Within r2SCAN+rVV10 on r2SCAN geometries, an extra Zn atom in amorphous Si4O5N2 (charge +1, Fermi level at mid-gap, mean over cells' lowest sites) (remark: not checked against measurements; a learned potential made the glass; charge or spin leaves the guest in some cells) is found to have a formation energy in the Zn-rich limit (bulk Zn reference) of 1.12 eV and a solution energy referenced to the isolated Zn atom of -0.57 eV. Within r2SCAN+rVV10, one Ar atom in SiO2 (amorphous, low density) (at the minimum-energy site of one simulation cell, centre 3.35 Å from the closest atom of the guest-free glass, closest contact Ar···O = 3.36 Å) (remark: not checked against measurements; the glass is a bond-switching model) is found to have a solution energy (relative to the free gas, negative if bound) of -0.23 eV and a zero-point energy correction to the solution energy of 0.01 eV. an extra Ir atom in organosilicate glass (SiCOH) with two methyl groups to three Si (charge +1, Fermi level at mid-gap, mean over cells' lowest sites) was studied in DD-PBE0 on r2SCAN geometries (remark: not checked against measurements; the glass is a bond-switching model), where its solution energy referenced to the isolated Ir atom equals -1.98 eV. An Ag substitutional on N in molybdenum mononitride (MoN) (space group Pnma, orthorhombic) was studied in optB86b-vdW on r2SCAN geometries (remark: not checked against measurements; the perfect host can distort, which makes this less sure), where its solution energy of Ag relative to bulk Ag and N2 equals 7.52 eV. One H2 molecule in Si40O40N18C10H14 model of amorphous SiOCN with 11 at.% hydrogen (site of lowest insertion energy in one supercell, nearest atom of the unperturbed glass 2.33 Å from its center, tightest contact H–H 2.34 Å) was studied in r2SCAN on r2SCAN+rVV10 geometries (remark: not checked against measurements; the glass is a bond-switching model), where its solution energy (relative to the free gas, negative if bound) equals -0.05 eV. A Co substitutional on Ta in tantalum disilicide (TaSi2) (space group P6222, hexagonal) was studied in optB86b-vdW on r2SCAN geometries (remark: not checked against measurements), where its Co impurity formation energy, referenced to bulk Co and bulk Ta equals 1.90 eV. Within RPBE on r2SCAN geometries, an extra Rh atom in amorphous Zr41Si11N48 (relaxed from the largest voids, mean over sites) (remark: not checked against measurements; a learned potential made the glass) is found to have a formation energy in the Rh-rich limit (bulk Rh reference) of -0.04 eV. The C–vacancy complex in platinum (Pt) (space group Fm-3m, cubic) (C adjacent to 5 Pt, including the cost of creating the vacancy, diamond as the carbon source) was studied in PBEsol on rescaled r2SCAN geometries (remark: not checked against measurements; run without spin, though r2SCAN would give the crystal moments), where its solution energy without ZPE correction equals 2.34 eV.